Simulation summary

- C2SiV4 in Cmcm, substitutional germanium on the silicon site, 1 out of 6: DFT (PBEsol) substitution energy E_sub 0.45 eV
- Al4NP3 in R3m, (11-20) slab, 5.5-Å-thick slab: DFT (PBEsol) calculated minimum direct energy gap 0.548 eV
- Ag5Ca6Ir in Cmmm, (010) slab, 7.6-Å-thick slab: r2SCAN meta-GGA electron work function 3.13 eV
- AlGa4N2P3 in R3m, (11-20) slab, 7.2-Å-thick slab: PET-OMAD-S (machine-learned potential) surface energy γ 0.60 J m⁻²
- zirconium disulfide (ZrS2) in R-3m, sheet, 5-layer stack: HISS calculated minimum direct energy gap 3.016 eV
- Ag2InSn3Zr2 in Fmmm: r²SCAN+rVV10 density of states N(E) averaged over approximately EF ± 0.4 eV 0.424 states/eV per atom, mixing energy relative to ZrAgIn2 and ZrAgSn2 in the P4/mmm structure -7.179 meV per atom
- UReB4 in Cmmm: r²SCAN+SOC density of states N(E) averaged over approximately EF ± 0.4 eV 0.612 states/eV per atom
- Hf5Ga2N3 in R-3m, neutral Ga vacancy, 40-atom cell: DFT (PBEsol) density of states N(E) averaged over approximately EF ± 0.4 eV 0.424 states/eV per atom
- Ag3Cu4 in R3, neutral missing silver atom, 28-atom simulation cell: HISS density of states N(E) averaged over approximately EF ± 0.4 eV 0.224 states/eV per atom
- BiCuSe3Sr in P21/m, (010) slab, 6.1-Å-thick slab: HISS+SOC calculated minimum direct energy gap 1.154 eV
- Au2GaLa2 in P4/mbm, (100) slab, 15.7-Å-thick slab: HSE06 hybrid DFT calculated band gap Eg 0.00 eV
- NbPd8 in I4/mmm, (100) slab, 16.5-Å-thick slab: r2SCAN meta-GGA surface energy γ 1.94 J m⁻²
- lithium cuprate (Li2CuO2) in C2/m: HSE06 hybrid DFT (remark: doubtful) calculated max. energy gap near EF 2.911 eV
- YbAgGe in P-62m: HSE06 hybrid DFT density of states N(E) averaged over approximately EF ± 0.4 eV 0.602 states/eV per atom
- Ag2AlTe3 in Cc, (010) slab, 19.9-Å-thick slab: r2SCAN meta-GGA average distance from each atom to its closest neighbor 2.645 Å, slab thickness d between the centres of the outermost atoms 18.84 Å, shortest interatomic distance 2.549 Å
- AlN4ScY2 in I-4, neutral missing aluminum atom, 40-atom simulation cell: HSE06 hybrid DFT calculated max. energy gap near EF 2.066 eV, calculated electronic gap between occupied and empty levels 0.565 eV, total spin magnetic moment of the cell 3 μB, highest spin magnetic moment among all atomic sites 0.559 μB
- C4NTi5 in R-3m: BLYP density of states N(E) averaged over approximately EF ± 0.4 eV 0.235 states/eV per atom
- Ag3Pt3Te8 in R-3m, neutral tellurium-on-silver antisite defect (6-fold site), 28-atom simulation cell: r2SCAN meta-GGA mean radial displacement of the defect's first coordination shell (positive outward) 0.169 Å, largest displacement of a host atom 0.207 Å
- lead sesquioxide (Pb2O3) in Pnma, (001) slab, 11.7-Å-thick slab: WC (remark: doubtful: the cells may differ in a second way, such as a distortion that only some of them made, so their differences needn't come from the stated change) CBM depth below vacuum 3.88 eV
- Cl4K2O2Os in I4/mmm, (101) slab, 21.7-Å-thick slab: DFT-LDA CBM depth below vacuum 4.49 eV
- Ba2Cu3O5 in Cmmm, (100) slab, 5.9-Å-thick slab: r2SCAN meta-GGA electron work function 3.52 eV
- MgRu2Ge2 in I4/mmm, Mn substituting for Ru, 1 in 10: r2SCAN meta-GGA substitution energy E_sub 0.49 eV
- AuBaMg in P31m, neutral magnesium-on-barium antisite defect, 27-atom simulation cell: r2SCAN meta-GGA density of states N(E) averaged over approximately EF ± 0.4 eV 0.604 states/eV per atom
- Ga4In3P7 in R3m, neutral phosphorus-on-gallium antisite defect (site 1 of 4), 42-atom supercell, referenced to the pure elements: HSE06 hybrid DFT (remark: doubtful: it includes the strain energy of another functional's geometry) E_f 3.11 eV